Calculated properties

At the LC-ωPBE-D3(BJ)/SMD//B3LYP-D4 level, aqueous Si-N scission with the HF/H3O⁺ pair as the etchant (Si(CH3)3-NHSiH3 cluster for SiCN) (direct mechanism with no adduct intermediate, 3 additional explicit waters, preformed etchant complex at 1 mol/L) (remark: this method missed its lab check) shows a Gibbs free energy of the reactant complex relative to the separated reactants at 25 °C of -9.1 kJ mol⁻¹, a Gibbs free energy of the transition state (Si–F formation, Si–N cleavage and H transfer) relative to the separated reactants at 25 °C of 21.7 kJ mol⁻¹ and a Gibbs energy ΔG of the post-reactive complex relative to the reactants at infinite separation (25 °C) of -60.2 kJ mol⁻¹.

According to r2SCAN-D4/SMD//B3LYP-D4, HF2⁻-induced rupture of the Ge–Ge bond in the model SiGe cluster GeH(GeH3)(SiH3)-GeH3 in water (explicit solvation by 3 extra waters, 1 molar etchant, direct channel, not via an adduct) (remark: this method missed its lab check) has a Gibbs free energy of the reactant complex relative to the separated reactants at 25 °C of 30.1 kJ mol⁻¹, a Gibbs energy of the transition state relative to the separated reactants (Ge-F forms, Ge-Ge breaks and H transfer, 25 °C) of 149.9 kJ/mol and a Gibbs energy ΔG of the post-reactive complex relative to the reactants at infinite separation (25 °C) of 50.4 kJ mol⁻¹.

According to ωB97M-V/SMD//B3LYP-D4, OH⁻-induced rupture of the Si–Si bond in the model SiGeSn cluster Si(SiH3)(SnH3)(OH)-SiH3 in water (extra explicit waters: 3, etchant: 1 M, mechanism: associative) (remark: this method missed its lab check) has a Gibbs free energy of the reactant complex relative to the separated reactants at 25 °C of -18.1 kJ mol⁻¹, an activation free energy ΔG‡ from the isolated reactants to TS1 at 25 °C (H transfer with formation of the Si-O bond) of 31.1 kJ mol⁻¹, a G(first intermediate, adduct) − G(separated reactants) at 25 °C of 22.6 kJ mol⁻¹, a Gibbs free energy change at 25 °C from the separated reactants to the second intermediate, with the bond broken and a new group bonded to the central atom of 2.2 kJ mol⁻¹, a Gibbs free energy change at 25 °C from the isolated reactants to the third transition state (transfer of hydrogen) of 5.7 kJ mol⁻¹ and a Gibbs energy ΔG of the post-reactive complex relative to the reactants at infinite separation (25 °C) of -97.2 kJ mol⁻¹.

At the PBE0-D3(BJ)/SMD//B3LYP-D4 level, the Si-O bond-breaking step in wet etching of low-k OSG (modeled by the Si(CH3)(OH)2-OSi(OH)3 cluster) by aqueous F⁻ (extra explicit waters: 3, etchant: 1 M, mechanism: associative) (remark: this method missed its lab check) shows a Gibbs free energy of the reactant complex relative to the separated reactants at 25 °C of -4.1 kJ mol⁻¹, a Gibbs energy of activation Δ‡G for TS1 measured from the isolated reactants (formation of the Si-F bond, 25 °C) of 49.9 kJ mol⁻¹, a Gibbs free energy change for forming the intermediate adduct from the separated reactants at 25 °C of 36.7 kJ mol⁻¹, a Gibbs free energy of TS2 (Si–O bond cleavage) relative to the separated reactants at 25 °C of 63.8 kJ mol⁻¹ and a Gibbs energy ΔG of the post-reactive complex relative to the reactants at infinite separation (25 °C) of 29.3 kJ mol⁻¹.

According to ωB97M-V/SMD//B3LYP-D4, the aqueous cleavage of the Ge-S bond of Ge(OH)3-SGeH3 (a cluster model of sulfur-passivated germanium) by H2O2 (keeping its O-O bond) (3 further explicit waters, etchant at 1 mol/L, associative path) (remark: this method missed its lab check) has a Gibbs free energy of the reactant complex relative to the separated reactants at 25 °C of 18.2 kJ mol⁻¹, a Gibbs free energy of the first transition state (Ge-O bond formation and 2 H transfers) relative to the separated reactants at 25 °C of 72.9 kJ mol⁻¹, a G(first intermediate, adduct) − G(separated reactants) at 25 °C of 63.3 kJ mol⁻¹, a Gibbs free energy change from the isolated reactants to the second transition state (hydrogen transfer) at 25 °C of 105.2 kJ mol⁻¹, a relative Gibbs energy of the adduct INT2 (25 °C, separated reactants as zero) of 80.9 kJ mol⁻¹ and a Gibbs free energy change from the isolated reactants to transition state 3 (germanium–sulfur bond scission) at 25 °C of 84.0 kJ mol⁻¹.

At the PBE0-D3(BJ)/SMD//B3LYP-D4 level, the aqueous reaction of water with Si(NH2)3-N(SiH3)2 (a model cluster for silicon nitride) that breaks the Si–N bond with the help of H2PO4⁻ (extra explicit waters: 3, etchant: 1 M, mechanism: associative) (remark: this method missed its lab check) shows a Gibbs free energy of the reactant complex relative to the separated reactants at 25 °C of 10.9 kJ mol⁻¹, a Gibbs energy of activation Δ‡G for TS1 measured from the isolated reactants (formation of the Si-O bond, 25 °C) of 46.0 kJ mol⁻¹, a G(first intermediate, adduct) − G(separated reactants) at 25 °C of 8.3 kJ mol⁻¹, a relative Gibbs energy of the adduct INT2 (25 °C, separated reactants as zero) of -4.8 kJ mol⁻¹, a Gibbs free energy change at 25 °C from the isolated reactants to the third transition state (transfer of hydrogen) of 20.9 kJ mol⁻¹ and a Gibbs free energy change for forming the third intermediate (adduct) from the isolated reactants at 25 °C of 21.0 kJ mol⁻¹.

According to ωB97M-V/C-PCM//B3LYP-D4, the aqueous cleavage of the Si-Cl bond of Si(SiH3)3-Cl (a cluster model of silicon after a halogen's etch) by water (3 further explicit waters, in pure water, associative path) (remark: this method missed its lab check) has a Gibbs free energy of the reactant complex relative to the separated reactants at 25 °C of 22.6 kJ mol⁻¹, a Gibbs free energy change for forming the intermediate adduct from the separated reactants at 25 °C of 18.5 kJ mol⁻¹, a G(TS2) − G(separated reactants) for Si–Cl bond breaking with H transfer at 25 °C of 28.9 kJ mol⁻¹ and a Gibbs energy ΔG of the post-reactive complex relative to the reactants at infinite separation (25 °C) of 16.0 kJ mol⁻¹.

According to ωB97M-V/SMD//B3LYP-D4, the cleavage of the Si–O bond by H2SO4 in water for the Si(OH)F2-OSiH3 cluster model of SiO2 (3 more waters included explicitly, 1 mol dm⁻³ etchant with its components already associated, proceeds associatively) (remark: this method missed its lab check) has a Gibbs free energy of the reactant complex relative to the separated reactants at 25 °C of 17.9 kJ mol⁻¹, a Gibbs energy of activation Δ‡G for TS1 measured from the isolated reactants (formation of the Si-O bond, 25 °C) of 37.0 kJ mol⁻¹, a G(first intermediate, adduct) − G(separated reactants) at 25 °C of 34.8 kJ mol⁻¹, a relative Gibbs energy of the adduct INT2 (25 °C, separated reactants as zero) of 65.1 kJ mol⁻¹, a Gibbs free energy change from the isolated reactants to transition state 3 (silicon–oxygen bond scission) at 25 °C of 69.5 kJ mol⁻¹ and a Gibbs energy ΔG of the post-reactive complex relative to the reactants at infinite separation (25 °C) of 45.3 kJ mol⁻¹.